At the r2SCAN+rVV10 level, In2NpI4Br2 [C2/m] shows a magnetic moment per atom of 0.33 Bohr magnetons per atom.